First-principles data

intermetallic VMnCoNi (Pmmm)
functional: MACE-MPA-0 (machine-learned potential)
compression modulus: 171 GPa

plutonium germanide PuGe3 (Pm-3m)
functional: LDA
remark: not the ground state
electronic DOS in a window of about ±0.4 eV centered on the Fermi energy: 1.429 states/eV per atom
largest atomic spin magnetic moment: 4.745 Bohr magnetons